Calculated properties

Sc₂MgO₄ (Cmce) by optB88-vdW -> me* 1.18 m0
Cu₄FeS₄ (I4̄2m), at p = 4.5 GPa by GGA-PBEsol (remark: without LO-TO splitting) -> highest Γ-point phonon frequency 405 cm-1
Sn₂ScY (Amm2) by MS-B86bl -> volume per atom 26 Å³/atom
SnCaSr₂Te₂Se₂ (P2/m), strained +3.6% in shear between [001] and [010] by GGA-PBEsol (remark: without LO-TO splitting) -> highest Γ-point phonon frequency 217 cm-1
PtNbTa₂ (Fm3̄m) by DFT-LDA -> bulk modulus K 246 GPa
NiPdCaP₂ (I4̄m2), under uniaxial strain of +1.2% in the [001] direction by HSE06 hybrid DFT -> D(E) averaged from about 0.2 eV below to about 0.2 eV above EF 0.320 states/eV per atom, ΔE vs. the undeformed cell 1.240 meV atom⁻¹, longitudinal stress in uniaxial tension (+) or compression (−) 2.209 GPa
PdCo₃Ni₂ (P6̄m2) by r2SCAN meta-GGA -> volume per atom 11 Å³/atom
LiHfNO (Pmmn) by DFT-LDA (remark: doubtful: it includes the strain energy of another functional's geometry) -> heat of formation -2.5 eV atom⁻¹
Zr₂Hf₂CN₃ (P3m1) by SG4 -> volume per atom 12 Å³/atom
CsCu4P3 (R-3m) by r2SCAN meta-GGA -> heat of formation -0.2 eV atom⁻¹
InGa3Al2N6 (P3m1) by OFR2 -> volume per atom 12 Å³/atom
Lu₂SbTe (P4/mmm) by PET-OMAD-S (machine-learned potential) -> frequency of the lowest Γ-point optical mode (negative values denote imaginary frequencies) -64.29 cm-1
SnPbTe₂ (R3m), under uniaxial strain of -2.4% in the [11̄00] direction by HSE06 hybrid DFT -> calculated smallest direct gap 1.330 eV, ΔE vs. the undeformed cell 2.354 meV atom⁻¹, longitudinal stress in uniaxial tension (+) or compression (−) -0.888 GPa
Ga₃Y₆Mg₂Si (I4mm), under biaxial strain of -2.4% in the (001) plane by HISS -> volume per atom 23 Å³/atom
Au₂RhSc (P4/mmm) by HSE06 hybrid DFT -> volume per atom 17 Å³/atom
LiCsTe (Pnma) by GGA-PBEsol -> Debye temperature ΘD from the average sound velocity 132.6 K